Computed values

Q: What does r²SCAN give for AgTiF5 (Immm)?
A: The distance to the next valence band is 0.10 eV.

Task: estimate the r2SCAN+rVV10 result for C8H11NO3S2 (P-1).
Answer: distance to the next valence band 0.26 eV

Q: What does r2SCAN+rVV10 give for C12H9Cl3N2Sn (P-1)?
A: The distance to the next valence band is 0.46 eV.

Q: What does r2SCAN+rVV10 give for Hg2GeS (R3m)?
A: The distance to the next valence band is 0.73 eV.

Q: What does r2SCAN+rVV10 give for Cs3La2BiSe6 (C2/m)?
A: The distance to the next valence band is 0.06 eV.

Task: estimate the r²SCAN result for Zn3MoN4 (Pmn21).
Answer: distance to the next valence band 0.39 eV

Q: What does r2SCAN+rVV10 give for K2YGaBr6 (R3)?
A: The distance to the next valence band is 1.21 eV.

Task: estimate the r2SCAN+rVV10 result for Cs5H3I2 (C2/m).
Answer: distance to the next valence band 0.19 eV

Q: What does r2SCAN+rVV10 give for Cs2NaBiCl6 (Fm-3m)?
A: The distance to the next valence band is 0.57 eV.

Task: estimate the r²SCAN result for indium monosulfide (R3m).
Answer: distance to the next valence band 1.11 eV

Q: What does r2SCAN+rVV10 give for Cs2PbCl2F2 (I4/mmm)?
A: The distance to the next valence band is 1.37 eV.

Task: estimate the r²SCAN result for La2(HPO3)3 (Pnma).
Answer: distance to the next valence band 0.00 eV

Q: What does r2SCAN+rVV10 give for RbK4AuP2 (P6_3/mmc)?
A: The distance to the next valence band is 0.00 eV.

Q: What does r²SCAN give for Hf2N2S (P-3m1)?
A: The distance to the next valence band is 0.89 eV.

Task: estimate the r²SCAN result for LiVO2F2 (P21/c).
Answer: distance to the next valence band 0.00 eV

Task: estimate the r2SCAN+rVV10 result for Ba4Te3F2 (C2/m).
Answer: distance to the next valence band 0.07 eV

Task: estimate the r2SCAN+rVV10 result for C2H2BrN3 (Pbca).
Answer: distance to the next valence band 0.00 eV

Q: What does r2SCAN+rVV10 give for RbK3In2Cl6 (C2/m)?
A: The distance to the next valence band is 0.00 eV.

Task: estimate the r2SCAN+rVV10 result for Cu2HgI3Br (Cm).
Answer: distance to the next valence band 0.00 eV

Q: What does r2SCAN+rVV10 give for Rb2KIrBr6 (Fm-3m)?
A: The distance to the next valence band is 0.00 eV.

Q: What does r²SCAN give for Na3Ca2NbO6 (Fddd)?
A: The distance to the next valence band is 0.00 eV.

Task: estimate the r2SCAN+rVV10 result for C22H26CdN8O6 (P-1).
Answer: distance to the next valence band 0.20 eV

Task: estimate the r²SCAN result for CeZnAsN (R-3m).
Answer: distance to the next valence band 0.00 eV

Task: estimate the r2SCAN+rVV10 result for Fr4BrCl3 (Cmmm).
Answer: distance to the next valence band 0.00 eV

Q: What does r2SCAN+rVV10 give for InPSeS3 (P1)?
A: The distance to the next valence band is 0.57 eV.

Task: estimate the r2SCAN+rVV10 result for In2ZrBr2Cl4 (C2/m).
Answer: distance to the next valence band 0.31 eV

Task: estimate the r2SCAN+rVV10 result for CsKTl2I4 (P2/m).
Answer: distance to the next valence band 0.26 eV

Task: estimate the r²SCAN result for zinc tungstate (P2/c).
Answer: distance to the next valence band 0.04 eV

Q: What does r²SCAN give for BaMgO2 (P4/nmm)?
A: The distance to the next valence band is 0.00 eV.

Q: What does r²SCAN give for KAsP2O8 (P-3)?
A: The distance to the next valence band is 0.00 eV.

Q: What does r²SCAN give for Cu2MgO4 (I4_1/amd)?
A: The distance to the next valence band is 0.03 eV.

Task: estimate the r²SCAN result for CsH3 (Cmcm).
Answer: distance to the next valence band 0.00 eV